First-principles data

According to PET-MAD-S 1.6 (machine-learned potential), ordered SnS0.5Se0.5 (R-3m) has a compression modulus of 52 GPa.